Q: What does r2SCAN+U give for Rb2MgCrF6 in Cmmm?
A: The mass per unit volume is 4.20 g cm⁻³ and the E_hull (compound itself excluded from the hull) is 30 meV atom⁻¹.

Q: What does DFT (PBE) give for Ga2Zr3N4 in R-3m, #166?
A: The mass per unit volume is 6.09 g cm⁻³, the E_coh is 6.13 eV atom⁻¹ and the DOS at EF is 0.31 per eV per atom.

Q: What does DFT (r2SCAN) give for Sr3Mn2P2F4 in I4/mmm, #139?
A: The mass per unit volume is 4.35 g cm⁻³, the E_hull (compound itself excluded from the hull) is 2 meV atom⁻¹ and the E_coh is 4.81 eV atom⁻¹.

Q: What does r2SCAN+U give for Mn15CrO24 in R-3?
A: The mass per unit volume is 4.95 g cm⁻³ and the E_hull (compound itself excluded from the hull) is 2 meV atom⁻¹.

Q: What does DFT (r2SCAN) give for Y5Co2Zn4 in P2/m, #10?
A: The mass per unit volume is 5.89 g cm⁻³, the E_hull (compound itself excluded from the hull) is 61 meV atom⁻¹, the E_coh is 3.51 eV atom⁻¹ and the DOS at EF is 0.57 per eV per atom.

Task: estimate the DFT (r2SCAN) result for V4C2N in C2/c, #15.
Answer: mass per unit volume 5.82 g cm⁻³, E_hull (compound itself excluded from the hull) 46 meV atom⁻¹, E_coh 6.34 eV atom⁻¹ and DOS at EF 0.54 per eV per atom

Q: What does r2SCAN+U give for cubic potassium hexafluorochromate(IV)?
A: The mass per unit volume is 3.00 g cm⁻³ and the E_hull (compound itself excluded from the hull) is 16 meV atom⁻¹.

Task: estimate the r2SCAN+rVV10 result for K2MgB7P9 in P1, #1.
Answer: mass per unit volume 2.56 g cm⁻³, E_hull (compound itself excluded from the hull) 52 meV atom⁻¹ and E_coh 4.69 eV atom⁻¹

Q: What does r2SCAN+rVV10 give for SrMgBi2 in I4/mmm, #139?
A: The mass per unit volume is 6.98 g cm⁻³, the E_hull (compound itself excluded from the hull) is 12 meV atom⁻¹, the E_coh is 2.94 eV atom⁻¹ and the DOS at EF is 0.20 per eV per atom.

Task: estimate the DFT (r2SCAN) result for KZnN in P63/mmc, #194.
Answer: mass per unit volume 4.00 g cm⁻³ and E_coh 2.40 eV atom⁻¹

Task: estimate the DFT (PBE) result for AlB2-type chromium diboride.
Answer: mass per unit volume 5.30 g cm⁻³, E_hull (compound itself excluded from the hull) 68 meV atom⁻¹, E_coh 5.89 eV atom⁻¹ and DOS at EF 0.47 per eV per atom
When CrB2 (P6/mmm) is measured, the density is 5.1 g/cm³.

Q: What does r2SCAN+rVV10 give for RbMn2AsS in Pnma, #62?
A: The mass per unit volume is 4.39 g cm⁻³, the E_hull (compound itself excluded from the hull) is 124 meV atom⁻¹ and the E_coh is 3.61 eV atom⁻¹.

Task: estimate the r2SCAN+D4 result for H2SiO in P-4, #81.
Answer: mass per unit volume 1.46 g cm⁻³ and E_hull (compound itself excluded from the hull) 69 meV atom⁻¹

Q: What does r2SCAN+rVV10 give for Be2(BO3)Br in R3, #146?
A: The mass per unit volume is 2.65 g cm⁻³ and the E_coh is 5.92 eV atom⁻¹.

Q: What does DFT (r2SCAN) give for CsHgF in Pnma, #62?
A: The mass per unit volume is 6.43 g cm⁻³, the E_hull (compound itself excluded from the hull) is 129 meV atom⁻¹ and the E_coh is 2.45 eV atom⁻¹.

Task: estimate the DFT (PBE) result for HgV2O6 (mercury(II) metavanadate) in C2/m, #12.
Answer: mass per unit volume 4.74 g cm⁻³, E_hull (compound itself excluded from the hull) -32 meV atom⁻¹ and E_coh 5.20 eV atom⁻¹

Q: What does DFT (r2SCAN) give for TaWOs in I4mm, #107?
A: The mass per unit volume is 19.21 g cm⁻³, the E_coh is 8.04 eV atom⁻¹ and the DOS at EF is 0.71 per eV per atom.

Task: estimate the r2SCAN+rVV10 result for MnPO4 in C2/c.
Answer: mass per unit volume 3.85 g cm⁻³, E_hull (compound itself excluded from the hull) -49 meV atom⁻¹ and E_coh 5.41 eV atom⁻¹
Experiment gives MnPO4 (purpurite, Pnma) a density of 3.4 g/cm³.

Task: estimate the DFT (PBE) result for Pt2Ga in Pnma, #62.
Answer: mass per unit volume 16.64 g cm⁻³, E_coh 5.10 eV atom⁻¹ and DOS at EF 0.40 per eV per atom

Task: estimate the DFT (r2SCAN) result for LiTl3Mo2O8 in P63mc, #186.
Answer: mass per unit volume 6.33 g cm⁻³, E_hull (compound itself excluded from the hull) -5 meV atom⁻¹ and E_coh 4.83 eV atom⁻¹

Task: estimate the DFT (PBE) result for CaCuN in P42/mmc, #131.
Answer: mass per unit volume 4.20 g cm⁻³ and E_coh 4.10 eV atom⁻¹

Task: estimate the r2SCAN+D4 result for C3H7O3Br in P1, #1.
Answer: mass per unit volume 1.81 g cm⁻³ and E_hull (compound itself excluded from the hull) 295 meV atom⁻¹

Q: What does r2SCAN+rVV10 give for Ra2OI2 in Cm, #8?
A: The mass per unit volume is 6.34 g cm⁻³ and the E_coh is 4.11 eV atom⁻¹.

Q: What does DFT (PBE) give for KCr3S5 in C2/m, #12?
A: The mass per unit volume is 3.44 g cm⁻³, the E_hull (compound itself excluded from the hull) is -9 meV atom⁻¹ and the E_coh is 4.04 eV atom⁻¹.